At the r2SCAN+U level, BaSrCaFeO₆ in F-43m shows a n(Ba 5p) per atom summed over filled states of 5.9, an occupied Ba 5p band center relative to the Fermi level of -10.42 eV, a n(Fe 3d) per atom summed over filled states of 5.6, an occupied Fe 3d band center relative to the Fermi level of -5.29 eV, a n(O 2p) per atom summed over filled states of 5.1 and an occupied O 2p band center relative to the Fermi level of -1.97 eV.

According to r2SCAN+U, YMnGaO₅ in Pbam has a n(Y 4d) per atom summed over filled states of 1.1, an occupied Y 4d band center relative to the valence band maximum of -2.68 eV, a n(Mn 3d) per atom summed over filled states of 4.8, an occupied Mn 3d band center relative to the valence band maximum of -3.75 eV, a n(Ga 4s) per atom summed over filled states of 0.5 and an occupied Ga 4s band center relative to the valence band maximum of -5.48 eV.

According to r²SCAN, Pd₂AgGe₄ in R-3m has a n(Ge 4p) per atom summed over filled states of 2.6 and an occupied Ge 4p band center relative to the Fermi level of -3.48 eV.

According to r2SCAN+U+rVV10, RbBa₂CrBr₈ in P2/m has a n(Br 4p) per atom summed over filled states of 5.6 and an occupied Br 4p band center relative to the valence band maximum of -1.54 eV.

At the r²SCAN level, V12PtGa3 in Pmmm shows a n(Ga 4p) per atom summed over filled states of 2.7 and an occupied Ga 4p band center relative to the Fermi level of -2.92 eV.

At the r²SCAN level, ordered BaIn₁.₅Ga₀.₅ in Cm shows a n(Ba 5p) per atom summed over filled states of 5.9, an occupied Ba 5p band center relative to the Fermi level of -14.26 eV, a n(In 5s) per atom summed over filled states of 1.2, an occupied In 5s band center relative to the Fermi level of -5.70 eV, a n(In 5p) per atom summed over filled states of 2.5 and an occupied In 5p band center relative to the Fermi level of -2.41 eV.

At the r²SCAN level, Ca2CmSbO6 in Pc shows a per-atom curium 6d orbital population (occupied states) of 1.2, a centroid of the occupied Cm 6d PDOS (VBM set to zero) of -2.76 eV, a per-atom curium 5f orbital population (occupied states) of 7.1, a centroid of the occupied Cm 5f PDOS (VBM set to zero) of -0.78 eV, a n(Sb 5s) per atom summed over filled states of 0.7 and an occupied Sb 5s band center relative to the valence band maximum of -7.64 eV.

At the r²SCAN level, Y3Zn2In in P4/mmm shows a n(In 5p) per atom summed over filled states of 2.4 and an occupied In 5p band center relative to the Fermi level of -2.00 eV.

According to r2SCAN+U+rVV10, CsTiCl3 in C2/m has a n(Cs 5p) per atom summed over filled states of 6.0, an occupied Cs 5p band center relative to the valence band maximum of -8.97 eV, a n(Ti 3d) per atom summed over filled states of 2.7, an occupied Ti 3d band center relative to the valence band maximum of -1.71 eV, a n(Cl 3p) per atom summed over filled states of 5.6 and an occupied Cl 3p band center relative to the valence band maximum of -4.46 eV.

According to r2SCAN+rVV10, Y₇BiSe₅ in Cmcm has a n(Y 4d) per atom summed over filled states of 2.2, a n(Bi 6s) per atom summed over filled states of 1.6, an occupied Bi 6s band center relative to the Fermi level of -11.51 eV, a n(Bi 6p) per atom summed over filled states of 3.7, an occupied Bi 6p band center relative to the Fermi level of -3.11 eV and a n(Se 4p) per atom summed over filled states of 4.6.

According to r2SCAN+rVV10, Cs₂Ag₂BaI₆ in C2/m has a n(I 5p) per atom summed over filled states of 5.7 and an occupied I 5p band center relative to the valence band maximum of -1.44 eV.

According to r2SCAN+rVV10, Sr₂AgAuSb₂ in P-6m2 has a n(Sb 5p) per atom summed over filled states of 4.5 and an occupied Sb 5p band center relative to the Fermi level of -2.91 eV.

At the r²SCAN level, La₃Ni₂RhSn₃ in P-62m shows a n(Rh 4d) per atom summed over filled states of 8.4, an occupied Rh 4d band center relative to the Fermi level of -2.31 eV, a n(Sn 5s) per atom summed over filled states of 1.3, an occupied Sn 5s band center relative to the Fermi level of -7.47 eV, a n(Sn 5p) per atom summed over filled states of 2.8 and an occupied Sn 5p band center relative to the Fermi level of -2.48 eV.

According to r²SCAN, MgPd₄Zn₂Ge in P4/mmm has a n(Pd 4d) per atom summed over filled states of 9.5, an occupied Pd 4d band center relative to the Fermi level of -3.49 eV, a n(Zn 3d) per atom summed over filled states of 10, an occupied Zn 3d band center relative to the Fermi level of -7.61 eV, a n(Ge 4s) per atom summed over filled states of 1.5 and an occupied Ge 4s band center relative to the Fermi level of -9.46 eV.

At the r²SCAN level, Zr₃Ru₂Ga₄ in C2/m shows a n(Ga 4p) per atom summed over filled states of 2.3 and an occupied Ga 4p band center relative to the Fermi level of -2.88 eV.

According to r²SCAN, RaBr₂F₈ in I-4 has a n(Br 4p) per atom summed over filled states of 3.3, an occupied Br 4p band center relative to the valence band maximum of -3.82 eV, a n(F 2p) per atom summed over filled states of 5.5 and an occupied F 2p band center relative to the valence band maximum of -3.01 eV.

At the r²SCAN level, RuPtP in Pnma shows a n(Ru 4d) per atom summed over filled states of 7.3, an occupied Ru 4d band center relative to the Fermi level of -2.93 eV, a n(Pt 5d) per atom summed over filled states of 8.8, an occupied Pt 5d band center relative to the Fermi level of -4.17 eV, a n(P 3p) per atom summed over filled states of 3.3 and an occupied P 3p band center relative to the Fermi level of -6.21 eV.

According to r²SCAN, Rb₂ThF₇ in C2/c has a n(Rb 4p) per atom summed over filled states of 6.0, an occupied Rb 4p band center relative to the valence band maximum of -6.43 eV, a n(Th 6d) per atom summed over filled states of 1.1, an occupied Th 6d band center relative to the valence band maximum of -2.21 eV, a n(Th 5f) per atom summed over filled states of 0.5 and an occupied Th 5f band center relative to the valence band maximum of -1.28 eV.

At the r2SCAN+rVV10 level, Pb(XeF₂)₃(AsF₆)₂ in C2/m shows a n(Pb 6s) per atom summed over filled states of 1.9, an occupied Pb 6s band center relative to the valence band maximum of -3.73 eV, a n(Pb 6p) per atom summed over filled states of 0.6, an occupied Pb 6p band center relative to the valence band maximum of -3.86 eV, a n(As 4s) per atom summed over filled states of 0.6 and an occupied As 4s band center relative to the valence band maximum of -9.14 eV.

At the r2SCAN+rVV10 level, InSbO₃ in R-3 shows a n(In 5s) per atom summed over filled states of 0.5, an occupied In 5s band center relative to the valence band maximum of -5.22 eV, a n(In 5p) per atom summed over filled states of 0.7, an occupied In 5p band center relative to the valence band maximum of -3.59 eV, a n(Sb 5s) per atom summed over filled states of 1.5 and an occupied Sb 5s band center relative to the valence band maximum of -5.98 eV.

At the r²SCAN level, PbP₂O₇ in P2₁ shows a n(Pb 6s) per atom summed over filled states of 0.9, an occupied Pb 6s band center relative to the valence band maximum of -7.91 eV, a n(Pb 6p) per atom summed over filled states of 0.9, an occupied Pb 6p band center relative to the valence band maximum of -4.93 eV, a n(P 3p) per atom summed over filled states of 1.1 and an occupied P 3p band center relative to the valence band maximum of -4.95 eV.

According to r²SCAN, W₂CoRh₅ in Amm2 has a n(W 5d) per atom summed over filled states of 4.8, an occupied W 5d band center relative to the Fermi level of -3.55 eV, a n(Co 3d) per atom summed over filled states of 7.7, an occupied Co 3d band center relative to the Fermi level of -2.54 eV, a n(Rh 4d) per atom summed over filled states of 8.2 and an occupied Rh 4d band center relative to the Fermi level of -3.46 eV.

At the r2SCAN+rVV10 level, Fr₂LiNbS₄ in P-1 shows a n(Nb 4d) per atom summed over filled states of 3.9, a n(S 3p) per atom summed over filled states of 4.8 and an occupied S 3p band center relative to the valence band maximum of -1.33 eV.

At the r²SCAN level, Sc₃NbRu₄ in I4/mmm shows a n(Sc 3d) per atom summed over filled states of 1.8, an occupied Sc 3d band center relative to the Fermi level of -1.95 eV, a n(Nb 4d) per atom summed over filled states of 4.0, an occupied Nb 4d band center relative to the Fermi level of -2.66 eV, a n(Ru 4d) per atom summed over filled states of 7.5 and an occupied Ru 4d band center relative to the Fermi level of -2.03 eV.

According to r2SCAN+rVV10, MnC6N2H4Br2 in P21 has a n(H 1s) per atom summed over filled states of 0.6, an occupied H 1s band center relative to the valence band maximum of -6.88 eV, a n(Br 4p) per atom summed over filled states of 5.6 and an occupied Br 4p band center relative to the valence band maximum of -2.24 eV.

According to r²SCAN, Ba₂CaPd₄Sn₃ in P-4m2 has a n(Sn 5p) per atom summed over filled states of 3.2 and an occupied Sn 5p band center relative to the Fermi level of -2.33 eV.

According to r2SCAN+rVV10, Y₆IrBi₂ in P-62m has a n(Y 4d) per atom summed over filled states of 2.0, an occupied Y 4d band center relative to the Fermi level of -1.91 eV, a n(Ir 5d) per atom summed over filled states of 8.0, an occupied Ir 5d band center relative to the Fermi level of -2.72 eV, a n(Bi 6s) per atom summed over filled states of 1.6 and an occupied Bi 6s band center relative to the Fermi level of -11.44 eV.

According to r²SCAN, Ba₂AgIn in P4/mmm has a n(In 5p) per atom summed over filled states of 2.8 and an occupied In 5p band center relative to the Fermi level of -0.85 eV.

According to r2SCAN+rVV10, Cu₂WTe₄ in P-42m has a n(Cu 3d) per atom summed over filled states of 9.7, an occupied Cu 3d band center relative to the valence band maximum of -3.02 eV, a n(W 5d) per atom summed over filled states of 5.0, an occupied W 5d band center relative to the valence band maximum of -3.06 eV, a n(Te 5s) per atom summed over filled states of 1.8 and an occupied Te 5s band center relative to the valence band maximum of -11.40 eV.

According to r2SCAN+rVV10, C₁₂H₁₀Cl₂CsN₂O₄ in P-1 has a n(N 2p) per atom summed over filled states of 3.5, an occupied N 2p band center relative to the valence band maximum of -4.03 eV, a n(H 1s) per atom summed over filled states of 0.6, an occupied H 1s band center relative to the valence band maximum of -5.50 eV, a n(Cl 3p) per atom summed over filled states of 5.0 and an occupied Cl 3p band center relative to the valence band maximum of -4.06 eV.

At the r²SCAN level, La(SH)₃ in P6₃/m shows a n(La 5d) per atom summed over filled states of 1.7, a n(La 4f) per atom summed over filled states of 0.2, an occupied La 4f band center relative to the valence band maximum of -1.53 eV, a n(H 1s) per atom summed over filled states of 0.5, an occupied H 1s band center relative to the valence band maximum of -5.03 eV and a n(S 3p) per atom summed over filled states of 4.6.

According to r²SCAN, Hf2N in Pnnm has a n(Hf 5d) per atom summed over filled states of 2.8, an occupied Hf 5d band center relative to the Fermi level of -2.29 eV, a n(N 2p) per atom summed over filled states of 4.1 and an occupied N 2p band center relative to the Fermi level of -5.19 eV.